When Al_Te defect in a free-standing 2H-MoTe<sub>2</sub> monolayer is calculated with HSE06 (remark: such sites, shapes and spins missed their lab check), the nearest-neighbor Al–Mo distance in charge state -1 is 2.54 angstrom and the atomic charge of Al by Bader partitioning, total charge -1 is 1.43 e.